Formula & Case & Functional & Remark & Result \\
\hline
Tl(10-11) on OsSi(100) & - & r2SCAN+rVV10 & this method failed a lab check: work of separation & work of separation 1.92 J/m² \\
P213 RhSi(111) on P63/mmc C(0001) & - & r2SCAN+rVV10 & - & work of separation 0.78 J/m²; shortest distance across 2.37 Å; contact potential 0.70 eV \\
Al in place of Si at the interface of WSi2(110) on Si(111) & 1.95×10¹⁴ per cm² & hybrid DFT (HSE06) & the contact is strongly strained; an idealized interface; the same calculation in r2SCAN failed its lab check & segregation energy (from the interior of Si) -1.45 eV; segregation energy (from the interior of WSi2) -0.42 eV; partition energy (inside WSi2 less inside Si) -1.04 eV \\
I4/mcm CuAl2(110) on Pm-3m CsBr(110) & - & r2SCAN+rVV10 with HSE06 band edges & this method failed a lab check: a barrier's change between two metals on one substrate & electron barrier 2.17 eV; hole barrier 3.40 eV \\
interface of LaScO3 with LaInO3 on LaScO3(001) & - & a dielectric-dependent hybrid + SOC & - & hole barrier from the first layer into the second -0.193 eV; calculated first layer's gap 6.168 eV; calculated second layer's gap 4.882 eV \\
Pnma PtSi(011) on Pnma IrGe(011) & - & r2SCAN+rVV10 & - & work of separation 3.59 J/m²; shortest distance across 2.34 Å; contact potential 0.23 eV \\
hexagonal NbN(10-10) on LaOBr(001) & - & r2SCAN+rVV10 & - & shortest distance across 3.38 Å; interface dipole 0.52 eV \\
InSe(0001) [P6_3/mmc]/K2HgO2(110) heterointerface & - & r2SCAN+rVV10 with HSE06 band edges & - & valence offset (film less substrate) -0.26 eV; conduction offset (film less substrate) -2.42 eV \\
Bi(01-12) on Rb3AuO(110) & - & r2SCAN+rVV10 & - & shortest distance across 3.50 Å; interface dipole 2.38 eV \\
VAu2 on CdZnTe2(001) & - & DFT (r2SCAN) & - & interface energy 0.65 J/m² \\
SrSe(100)/ScAlCO(01-12) heterointerface & - & r2SCAN+rVV10 with HSE06 band edges & - & valence offset (film less substrate) -1.85 eV; conduction offset (film less substrate) -0.07 eV \\
P63/mmc Ti(10-10) on I4/mcm BaTe2(100) & - & r2SCAN+rVV10 & - & shortest distance across 2.62 Å; interface dipole 0.07 eV \\
I4/m Nb4N5(100) on P-3m1 SrZn2P2(0001) & - & r2SCAN+rVV10 & - & shortest distance across 2.08 Å; interface dipole -0.92 eV \\
Si(001) contacted by CoSi, with segregated B & - & r2SCAN with HSE06 band edges & this method failed its lab check & electron barrier 0.88 eV; hole barrier 0.24 eV \\
PdCoO2(0001) on MgTi2O5(001) & - & r2SCAN+rVV10 & - & shortest distance across 1.98 Å; interface dipole -0.08 eV \\
Na(110) in contact with YSi(010) (CrB type) & - & r2SCAN+rVV10 & - & work of separation 0.72 J/m²; work of adhesion (at most twice the metal's surface energy) 0.53 J/m²; contact angle 0 degrees; spacing 2.85 Å \\
amorphous Pr0.7La0.3O0.91N0.39 on GaN & - & dielectric-dependent PBE0 & a learned potential made the glass; 4f levels left out & calculated insulator gap 2.832 eV \\
V2AlC(10-10) on NbFeSb(110) & - & r2SCAN+rVV10 with HSE06 band edges & this method failed a lab check: a barrier's change between two metals on one substrate & electron barrier 0.69 eV; hole barrier 0.56 eV \\
Mo(110) in contact with Si-terminated V3Si(111) (A15 type) & - & r2SCAN+rVV10 & - & work of separation 4.41 J/m²; work of adhesion (at most twice the metal's surface energy) 4.41 J/m²; contact angle 72 degrees; spacing 1.76 Å \\
4H-SiC(000-1) contacted by Pt3Si & - & DFT (r2SCAN) & - & interface energy 0.32 J/m² \\
In2Si2O7(110) on TmOI(001) & - & r2SCAN+rVV10 & - & work of separation 0.31 J/m²; shortest distance across 3.31 Å; interface dipole 0.33 eV \\
3C-SiC(110) contacted by NbN & - & r2SCAN with HSE06 band edges & this method failed its lab check & electron barrier 0.40 eV; hole barrier 1.82 eV \\
Pt3In on ZnO(0001) & - & r2SCAN with HSE06 band edges & this method failed its lab check & electron barrier 0.78 eV; hole barrier 1.72 eV \\
ZrH2(101) on cubic LaAlO3(110) & - & r2SCAN+rVV10 & - & shortest distance across 1.87 Å; interface dipole 0.62 eV \\